At the EAM (force field) level, B2 MoTa shows a mixing energy relative to Mo and Ta in the Im-3m structure of -82.66 meV/atom.